Simulation summary

Formula  System  Functional  Remark  Polarization estimated from nominal ionic charges [μC/cm2]
perovskite modification of SrTiO3  (001) film clamped to the lattice of SrIrO3, space group Ima2, pseudocubic axes a ≤ b  r2SCAN+rVV10  not checked against measurements; the cell is polar, so this may be a frozen ferroelectric's response; omits the quantum motion that keeps real SrTiO3 non-polar  16.7
rutile-structured TiO2 with 1 aluminum substituted for titanium and 1 interstitially incorporated hydrogen per 8 formula units  lowest arrangement found, (110) film at +2% biaxial strain, space group P1, the ideal rutile cell's axes a ≤ b  r2SCAN+rVV10  not checked against measurements; the cell is polar, so this may be a frozen ferroelectric's response; undoped rutile TiO2 comes out much too soft; includes local shifts around the defects  15.6
perovskite BaTiO3:Ga,F (1 Ga_Ti + 1 F_O per 8 f.u.)  lowest arrangement found, stress-free, space group Cm, pseudocubic axes a ≤ b ≤ c  DFT (LDA)  not checked against measurements; the cell is polar, so this may be a frozen ferroelectric's response; includes local shifts around the defects  14.6
anatase TiO2 supercell of 16 formula units containing 3 substitutional Sc (Ti site) and 1 interstitial Sc  lowest arrangement found, stress-free, space group P1, the ideal anatase cell's axes a ≤ b  r2SCAN+rVV10  not checked against measurements; the cell is polar, so this may be a frozen ferroelectric's response; includes local shifts around the defects  5.4
Zn-doped rutile TiO2 with 1 Zn replacing Ti and 1 O vacancy per 16 formula units  lowest arrangement found, stress-free, space group Cm, the ideal rutile cell's axes a ≤ b  DFT-PBEsol  not checked against measurements; the cell is polar, so this may be a frozen ferroelectric's response; undoped rutile TiO2 comes out much too soft; includes local shifts around the defects  13.2
perovskite modification of KNbO3  (001) film at -1% biaxial strain, space group Cm, pseudocubic axes a ≤ b  r2SCAN+rVV10  not checked against measurements; functionals give different space groups; the cell is polar, so this may be a frozen ferroelectric's response  25.8
Be-doped rutile TiO2 with 1 Be replacing Ti and 1 O vacancy per 8 formula units  lowest arrangement found, stress-free, space group P1, the ideal rutile cell's axes a ≤ b  r2SCAN+rVV10  not checked against measurements; the cell is polar, so this may be a frozen ferroelectric's response; undoped rutile TiO2 comes out much too soft; includes local shifts around the defects  22.5
TiO2 (rutile)  (100) film strained 25% of the way to the lattice of SnO2, space group Pnn2, the ideal rutile cell's axes  r2SCAN+rVV10  not checked against measurements; functionals disagree on how polar it is; the cell is polar, so this may be a frozen ferroelectric's response; undoped rutile TiO2 comes out much too soft  14.2
Zn-doped rutile TiO2 with 1 Zn replacing Ti and 1 O vacancy per 8 formula units  lowest arrangement found, stress-free, space group Cm, the ideal rutile cell's axes a ≤ b  DFT-PBEsol  not checked against measurements; the cell is polar, so this may be a frozen ferroelectric's response; undoped rutile TiO2 comes out much too soft; includes local shifts around the defects  18.0
rutile-phase TiO2 with 1 substitutional Sn on the Ti sublattice per 8-formula-unit supercell  (110) film clamped to the lattice of IrO2, space group P1, the ideal rutile cell's axes a ≤ b  DFT-PBEsol  not checked against measurements; the cell is polar, so this may be a frozen ferroelectric's response; undoped rutile TiO2 comes out much too soft; includes local shifts around the defects  17.5
Al-doped rutile TiO2 with 2 Al replacing Ti and 1 O vacancy per 16 formula units  lowest arrangement found, (101) film clamped to the lattice of MoO2, space group P1, the ideal rutile cell's axes  r2SCAN+rVV10  not checked against measurements; the rutile cell can't hold a distortion that may lower it; for one orientation of the dopants; the cell is polar, so this may be a frozen ferroelectric's response; undoped rutile TiO2 comes out much too soft; includes local shifts around the defects  8.3
a (001) superlattice of rutile TiO2 and GeO2  3 and 3 cation planes in turn, stress-free, space group Amm2, the ideal rutile cell's axes a ≤ b  DFT-PBEsol  not checked against measurements; the cell is polar, so this may be a frozen ferroelectric's response; undoped rutile TiO2 comes out much too soft  12.2
perovskite SrTiO3:Ba (1 Ba_Sr per 4 f.u.)  (001) film at +2% biaxial strain, space group Pmm2, pseudocubic axes a ≤ b  r2SCAN+rVV10  not checked against measurements; functionals give different space groups; for one orientation of the dopants; the cell is polar, so this may be a frozen ferroelectric's response; omits the quantum motion that keeps real SrTiO3 non-polar; includes local shifts around the defects  25.8
perovskite CaTiO3:La,Ga (1 La_Ca + 1 Ga_Ti per 8 f.u.)  one quasi-random cell, stress-free, space group P1, pseudocubic axes a ≤ b ≤ c  DFT (LDA)  not checked against measurements; the cell is polar, so this may be a frozen ferroelectric's response; includes local shifts around the defects  1.7
rutile cell of 8 TiO2 formula units in which 1 Al and 1 P occupy Ti sites  lowest arrangement found, stress-free, space group P1, the ideal rutile cell's axes a ≤ b  r2SCAN+rVV10  not checked against measurements; the cell is polar, so this may be a frozen ferroelectric's response; undoped rutile TiO2 comes out much too soft; includes local shifts around the defects  28.5
CaTiO3 perovskite with 1 Ca on Ti sites and 1 oxygen vacancy per 8 f.u.  lowest arrangement found, stress-free, space group P1, pseudocubic axes a ≤ b ≤ c  r2SCAN+rVV10  not checked against measurements; the cell is polar, so this may be a frozen ferroelectric's response; includes local shifts around the defects  14.0
perovskite CaTiO3 with 2 N substituting for O and 1 O vacancy per 8 formula units  lowest arrangement found, stress-free, space group P1, pseudocubic axes a ≤ b ≤ c  DFT-PBEsol  not checked against measurements; the cell is polar, so this may be a frozen ferroelectric's response; includes local shifts around the defects  7.9
perovskite SrTiO3:Zr (1 Zr_Ti per 4 f.u.)  (001) film at -3% biaxial strain, space group P4, pseudocubic axes a ≤ b  r2SCAN+rVV10  not checked against measurements; for one orientation of the dopants; the cell is polar, so this may be a frozen ferroelectric's response; omits the quantum motion that keeps real SrTiO3 non-polar; includes local shifts around the defects  14.0
Lu-doped rutile TiO2 with 2 Lu replacing Ti and 1 O vacancy per 16 formula units  lowest arrangement found, stress-free, space group P1, the ideal rutile cell's axes a ≤ b  r2SCAN+rVV10  not checked against measurements; the rutile cell can't hold a distortion that may lower it; the cell is polar, so this may be a frozen ferroelectric's response; undoped rutile TiO2 comes out much too soft; includes local shifts around the defects  10.3
rutile cell of 8 TiO2 formula units in which 1 In and 1 Sb occupy Ti sites  lowest arrangement found, stress-free, space group Cm, the ideal rutile cell's axes a ≤ b  DFT-PBEsol  not checked against measurements; the cell is polar, so this may be a frozen ferroelectric's response; undoped rutile TiO2 comes out much too soft; includes local shifts around the defects  15.3
perovskite SrTiO3:La,Sc (4 La_Sr + 4 Sc_Ti per 8 f.u.)  one quasi-random cell, stress-free, space group P1, pseudocubic axes a ≤ b ≤ c  DFT (LDA)  not checked against measurements; the cell is polar, so this may be a frozen ferroelectric's response; omits the quantum motion that keeps real SrTiO3 non-polar; includes local shifts around the defects  9.7
CaTiO3 perovskite (1 Ga replacing Ti, 1 H interstitial, 8-f.u. cell)  lowest arrangement found, stress-free, space group P1, pseudocubic axes a ≤ b ≤ c  DFT-PBEsol  not checked against measurements; the cell is polar, so this may be a frozen ferroelectric's response; includes local shifts around the defects  6.1
perovskite SrTiO3:Sn (4 Sn_Ti per 8 f.u.)  one quasi-random cell, stress-free, space group Cc, pseudocubic axes a ≤ b ≤ c  r2SCAN+rVV10  not checked against measurements; the cell is polar, so this may be a frozen ferroelectric's response; omits the quantum motion that keeps real SrTiO3 non-polar; includes local shifts around the defects  6.0
rutile-based superlattice of TiO2 and HfO2 layered parallel to the (100) plane  3 and 1 cation planes in turn, stress-free, space group P2, the ideal rutile cell's axes  DFT (LDA)  not checked against measurements; the cell is polar, so this may be a frozen ferroelectric's response; undoped rutile TiO2 comes out much too soft  13.2